{"formula": "Si dangling bond (backed by two O and one Si) with As in place of the Si near the interface of SiO2 on Si(001) (model 2)", "case": "in the amorphous SiO2, 0.9 Å away from interface 1", "xc": "DFT-HSE06", "remark": "one site in one model; shallow levels aren't counted", "q for all E_F within the Si band gap [e]": 0.00}
{"formula": "Si dangling bond (backed by two Si and one O) with Al in place of the Si near the interface of HfO2/SiO2 on Si(001)", "case": "distance from interface 4 0.5 Å, within Si, underside (001) face adjoining SiO2", "xc": "TASK", "remark": "one site in one model; shallow levels aren't counted", "q for all E_F within the Si band gap [e]": 0.00}